DFT results

[r²SCAN+rVV10] Cl8H2PuSr (C2/m, #12): magnetisation = 0.14 T
[r2SCAN] N3U2 (Ia-3, #206): magnetisation = 0.45 T, spin polarisation at Fermi level = 100 %
[r²SCAN+U] Co4O8Te (P-1, #2): magnetisation = 0.077 T
[r2SCAN] Ce4Pt3Ru (Pmm2, #25): magnetisation = 0.19 T, spin polarisation at Fermi level = 57 %
[r2SCAN] Cr6V5W (Cmmm, #65): magnetisation = 0.26 T, spin polarisation at Fermi level = -60 %
[r²SCAN+rVV10] Ba5SbP2 (I4/mcm): magnetisation = 0.039 T, spin polarisation at Fermi level = 82 %
[r²SCAN+U+rVV10] Cl5FeKSr (C2/c, #15): magnetisation = 0.19 T
[r2SCAN] C2Mg2TiZr3 (P3m1, #156): magnetisation = 0.031 T, spin polarisation at Fermi level = -18 %
[r²SCAN+rVV10] Cl8InPuTl2 (P2/m, #10): magnetisation = 0.16 T
[r2SCAN] EuN2Ti (Pmmn, #59): magnetisation = 1.46 T, spin polarisation at Fermi level = 81 %
[r2SCAN] Eu3GaO6 (Cmc21): magnetisation = 1.49 T
[r2SCAN] Ca3PuHf2N6 (C2/m): magnetisation = 0.28 T